When SnAuSb [P4_222, No. 93] is calculated with LDA (remark: doubtful: it includes the strain energy of another functional's geometry), the total energy with respect to the F-43m-ordered phase is 17.59 meV per atom.
We ran optB86b-vdW on AlAgPdHf [P-43m, No. 215] (remark: doubtful: it includes the strain energy of another functional's geometry) and found that its total energy with respect to the F-43m-ordered phase is -3.522 meV per atom.
We ran optB88-vdW on Sc6AlGaO [P42/mmc] (remark: doubtful: it includes the strain energy of another functional's geometry) and found that its total energy with respect to the F-43m-ordered phase is 0.071 meV per atom.
We ran RPA@r2SCAN on AlIrTcTa [P4_2/mmc, No. 131] and found that its total energy with respect to the F-43m-ordered phase is 49.71 meV per atom.
When CaLaLiIn [P4/nmm] is calculated with PET-MAD-S 1.6 (machine-learned potential), the total energy with respect to the F-43m-ordered phase is 12.83 meV per atom.
We ran mBEEF on PdScLiGe [P-43m, No. 215] (remark: doubtful: it includes the strain energy of another functional's geometry) and found that its total energy with respect to the F-43m-ordered phase is 252.6 meV per atom.
When ZnPtHfMg [P-42m, No. 111] is calculated with TM (remark: doubtful: it includes the strain energy of another functional's geometry), the total energy with respect to the F-43m-ordered phase is 21.36 meV per atom.
We ran HSE on RhRuZrMg [P4/nmm, No. 129] (remark: doubtful: it includes the strain energy of another functional's geometry) and found that its total energy with respect to the F-43m-ordered phase is 3.759 meV per atom.
When AlCoNbLi [P4/nmm, No. 129] is calculated with LAK (remark: doubtful: it includes the strain energy of another functional's geometry), the total energy with respect to the F-43m-ordered phase is 261.1 meV per atom.
When AlIrNbLi [P4_2/mmc, No. 131] is calculated with HISS (remark: doubtful: it includes the strain energy of another functional's geometry), the total energy with respect to the F-43m-ordered phase is 170.2 meV per atom.
When TiMnIrRu [P-43m] is calculated with GGA-PBEsol, the total energy with respect to the F-43m-ordered phase is 11.04 meV per atom, the isotropic Poisson ratio (VRH) is 0.308, the speed of sound (longitudinal, polycrystalline) is 5.581 km/s, the speed of sound (shear waves, polycrystal) is 2.940 km/s and the elastic-constant Debye temperature TD is 407.8 K.
We ran AM05 on InAgIrMg [P-43m, No. 215] (remark: doubtful: it includes the strain energy of another functional's geometry) and found that its total energy with respect to the F-43m-ordered phase is -6.961 meV per atom.
When PbCoZrLi [P4_222, No. 93] is calculated with HSE12 (remark: doubtful: it includes the strain energy of another functional's geometry), the total energy with respect to the F-43m-ordered phase is -71.62 meV per atom.
When IrZrAs [P-43m, No. 215] is calculated with HSE (remark: doubtful: it includes the strain energy of another functional's geometry), the total energy with respect to the F-43m-ordered phase is 484.3 meV per atom.
When AlNiCoTi [P4_222, No. 93] is calculated with WC (remark: doubtful: it includes the strain energy of another functional's geometry), the total energy with respect to the F-43m-ordered phase is 79.82 meV per atom.
When GaPtTiLi [P4/nmm, No. 129] is calculated with PET-OMAD-S (machine-learned potential), the total energy with respect to the F-43m-ordered phase is 278.4 meV per atom.